ScZrSe, (101) film, about 10 Å thick (on the ordered crystal's own axes), with Ge for the outermost Sc by DFT-r2SCAN => work function 4.5 eV
YZr2N3 (I4/mmm, no. 139), (001) facet, 20.9 Å thick film by optB86b-vdW => work function 2.5 eV
BaAuGa2 (Cmcm, no. 63), (001) facet, 3.6 Å thick film by DFT-r2SCAN => work function 3.6 eV
CoTeS, Se_S in a sheet, substituted fraction x = 1/12 by r2SCAN+SOC (remark: doubtful) => work function 4.6 eV
ordered Cr2In0.5Al0.5C (P-6m2, no. 187), (11-20) facet, 5.7 Å thick film by DFT-HSE06 (remark: doubtful) => work function 4.1 eV
TaW4Mo5 (P4/mmm, no. 123), (101) facet, 12.4 Å thick film by DFT-r2SCAN => work function 3.9 eV
ordered W0.5Mo0.5S0.5Se1.5, Nb_W in a sheet, substituted fraction x = 1/6 by DFT-HSE06 (remark: doubtful) => work function 5.8 eV
TiRh2Al (I4/mmm), (100) surface, 8.2 Å film by DFT (LDA) => work function 4.7 eV
NiCu3 (P4/mmm, no. 123), (110) facet, 8.8 Å thick film by DFT (LDA) => work function 5.1 eV
ScNiC2, (100)-cut slab, thickness ≈ 8 Å by DFT (LDA) => work function 4.0 eV
Pd6CuAl2 (Fmmm), (001) surface, 12.1 Å film by DFT-HSE06 => work function 4.7 eV
Zr2Co3Al (P63/mmc), (10-10) surface, 8.7 Å film by DFT-r2SCAN => work function 3.8 eV
Ta2RuFe3 (P63/mmc), (10-10) surface, 8.2 Å film by DFT-r2SCAN => work function 4.3 eV
ZrTiTe3 (P21/m, no. 11), (010) facet, 9.5 Å thick film by DFT-HSE06 => work function 4.5 eV
Ta4Mo5 (I4/mmm, no. 139), (110) facet, 20.3 Å thick film by DFT-HSE06 => work function 4.8 eV
Ni5Zn2As (I4/mmm), (100) surface, 9.0 Å film by DFT-HSE06 => work function 4.6 eV
FePt2 (P-62m, no. 189), (10-10) facet, 6.4 Å thick film by DFT-r2SCAN => work function 5.1 eV
Ba2PtGa (R3m, no. 160), (11-20) facet, 9.0 Å thick film by r2SCAN+D3(BJ)-ATM => work function 2.5 eV
SrAl, (11-20)-cut slab, about 9 Å thick, with indium in place of the outermost aluminum by DFT-HSE06 => work function 3.4 eV
La6GeTe3S2 (C2/m, no. 12), (010) facet, 19.3 Å thick film by DFT-PBEsol => work function 2.6 eV
TiTaO4, (010) film, about 11 Å thick (on the ordered crystal's own axes) by DFT-PBEsol => work function 4.1 eV
AuCu2NiSn2 (C2/m, no. 12), (100) facet, 19.5 Å thick film by HSE03 => work function 4.5 eV
PtNi8 (I4/mmm), (100) surface, 3.7 Å film by DFT-HSE06 (remark: doubtful: the cells may be in different spin or electronic states, so their differences needn't come from the stated change) => work function 4.1 eV
La2Mo2C3 (C2/m, no. 12), (010) facet, 5.1 Å thick film by DFT-r2SCAN => work function 2.8 eV
HfTe (P4/nmm, no. 129), two-dimensional structure, 2 ML by MS0 => work function 3.5 eV
GaGe2Bi (I-42d, no. 122), (110) facet, 4.2 Å thick film by TM => work function 4.3 eV
SrTiNiAs2 (I-4m2, no. 119), (100) facet, 5.9 Å thick film by DFT-HSE06 => work function 3.8 eV
C14 TaV2, (10-10) facet, 8.7 Å thick film by DFT-HSE06 => work function 4.0 eV
SrAg2Zn (R3m, no. 160), (11-20) facet, 6.8 Å thick film by r2SCAN+rVV10 (remark: doubtful: the cells may differ in a second way, such as a distortion that only some of them made, so their differences needn't come from the stated change) => work function 3.0 eV
CoWP2 (P63/mmc, no. 194), (11-20) facet, 6.5 Å thick film by N12 => work function 4.7 eV
ordered FeGa0.2Al0.8 (P4/mmm, no. 123), (110) facet, 8.1 Å thick film by DFT-PBEsol => work function 4.6 eV
Mg2Cu3P (P63/mmc, no. 194), (10-10) facet, 12.9 Å thick film by DFT-r2SCAN (remark: doubtful) => work function 3.8 eV